First-principles data

LAK on r²SCAN geometries run on amorphous InGaZnO4, Zn atom (bonded to 4 O; 3.83 Å from the defect) at an O vacancy (charge +2; the missing O was bonded to 2 In and 1 Ga; nearest metals Ga at 2.4 Å, In at 2.5 Å, In at 2.5 Å, Ga at 3.0 Å and Zn at 3.1 Å) (remark: such values missed their lab check; a learned potential made the glass) finished: nuclear quadrupole coupling constant C_Q of ⁶⁷Zn = 29.2 MHz